[r²SCAN with HSE06 band edges] ZnInGaO4 (space group R3m, #160), Ir replacing Zn (remark: a further charge may be stable): maximum stable charge state, q_max = 3 e, minimum stable charge state = 0.00 e
[scalar-relativistic r²SCAN] an isolated pair of neutral Fe and W atoms, lowest electronic state found, the interaction energy over the bare nuclei's repulsion (remark: not checked against measurements; lacks spin-orbit coupling, which matters here): ratio of the interatomic potential to the unscreened nuclear Coulomb repulsion at 1 Å = 0.00447, ratio of the interatomic potential to the unscreened nuclear Coulomb repulsion at 1.1 Å = 0.00284, ratio of the interatomic potential to the unscreened nuclear Coulomb repulsion at 1.2 Å = 0.00175, ratio of the interatomic potential to the unscreened nuclear Coulomb repulsion at 1.3 Å = 0.00102, ratio of the interatomic potential to the unscreened nuclear Coulomb repulsion at 1.4 Å = 0.000552, ratio of the interatomic potential to the unscreened nuclear Coulomb repulsion at 1.5 Å = 0.000260
[B2GP-PLYP-D3(BJ)//ωB97X-D3(BJ)] the gas-phase dissociative ionization e⁻ + WSCl4 → WCl4 + S⁺ + 2 e⁻ (remark: not checked against measurements): thermochemical onset at 0 K = 14.72 eV
[ωB97M-V//r²SCAN+rVV10] α-cristobalite SiO2(101) with 4.9 single silanols per nm², reaction O-H* + Mo(NMe2)4 → O-Mo(NMe2)3* + HNMe2 (first ligand exchange), 1.63 nm² cell (remark: not checked against measurements; a structure isn't fully relaxed): reaction energy from separated reactants to separated products = -0.65 eV
[r²SCAN-D4//ωB97X-D3(BJ)] the gas-phase dissociative electron attachment e⁻ + SiH3(SH) → SiH3 + SH⁻ (remark: not checked against measurements): thermochemical onset at 0 K = 1.35 eV
[PBEsol] Rh(111)/bcc Ta(110) CSL heterointerface containing C, one solute atom per 0.75 nm², matched at 6:5 surface cells, rotated by 19.5°, Ta strained by -0.4% and -2.4% (remark: the same calculation in r2SCAN missed its lab check; an idealized interface, with no sites tried inside the Ta; the conductor would break within itself first): ΔW_sep per solute atom (Rice-Wang), solute on the Ta fracture surface, negative for embrittlement = -1.02 eV
[ωB97M-V//ωB97X-D3(BJ)] the gas-phase dissociation PtMe3(OH)⁺ (rearranged) → PtMe3⁺ + OH (remark: not checked against measurements): dissociation energy (T = 0 K) = 1.91 eV
[r2SCAN] polar orthorhombic (Pca21) Hf0.5Zr0.5O2 with Si on 6.25% of the cation sites, (001) film at -2% biaxial strain, one quasi-random Hf15Zr15Si2O64 cell, uniform polarization reversal through the tetragonal structure (remark: not checked against measurements): switching barrier Eb = 38.9 meV per formula unit, total energy change on polarization reversal with the dopant configuration frozen = 7.1 meV per formula unit, spontaneous polarization Ps (half the switched charge along c) = 48.1 μC/cm2
[LDA] rock salt Al0.75Sc0.25N with Ca on 2.08% of the cation sites and Zr on 2.08% of the cation sites, stress-free, one quasi-random Al34Sc12ZrCaN48 cell (remark: the same calculation in r2SCAN+rVV10 missed its lab check): ΔE vs. wurtzite (B4) = 62.6 meV per formula unit
[HISS] O vacancy with extra NH, near the a-Al2O3/a-InGaZnO4 interface, 0.7 Å into the amorphous InGaZnO4 from interface 2 (remark: one site in one model; a lower structure may be missing; not checked against measurements): NH binding energy referenced to the isolated radical (EF at the conduction band edge EC of amorphous InGaZnO4, positive if favorable) = 5.62 eV
[rev-vdW-DF2//r²SCAN+rVV10] clean (0001) facet of Ru, reaction Ru(tmm)(CO)3 → C7H5O3Ru* + H* (by C-H scission; Ru(tmm)(CO)3 = tricarbonyl(trimethylenemethane)ruthenium) at a full inhibitor layer of acetylacetone (enol) (bound by Hacac → C5H7O2* + ½ H2; 2.5 per nm²), less one molecule per cell,, 1.57 nm² cell (remark: not checked against measurements): ΔEr for forming the adsorbed products from the non-interacting reactants = -2.37 eV
[r²SCAN+rVV10] SiCl4 adsorbed on GaN(0001), with H on three in four of the top Ga atoms, coverage 0.95 per nm², intact (remark: not checked against measurements; the slab has an unscreened polarization field; at best metastable, as a reacted form is lower in r2SCAN+rVV10; a bond of the surface opens): E_ads (negative for stable adsorption) = -0.77 eV